Calculations on a surface Co atom (bonded to H and 9 Co, and to 2 B of the adsorbate; level with the adsorbate-free surface's top heavy atom) beside reacted B2H6 (split into B2H5 (on Co) and H (on Co)) on bare Co(0001) (coverage 1.19 per nm²) with RPBE ΔSCF on r2SCAN+rVV10 geometries (remark: its lab check passed, but had no case like this; other products may be lower; about the mean of a spin-split line) yield a Co 2p3/2 CLS relative to the substrate component of 0.09 eV.
With RPBE ΔSCF on r2SCAN+rVV10 geometries, we obtain for a surface Co atom (bonded to 7 Si, and to W of the adsorbate; 0.6 Å below the adsorbate-free surface's top heavy atom) beside reacted W(CO)6 (split into C5O5W (on Co and Si) and CO (on Co)) on bare CoSi₂(111) slab whose topmost trilayer is Si–Co–Si (coverage 0.91 per nm²) (remark: its lab check passed, but had no case like this; other products may be lower) a Co 2p3/2 CLS relative to the substrate component of -0.18 eV.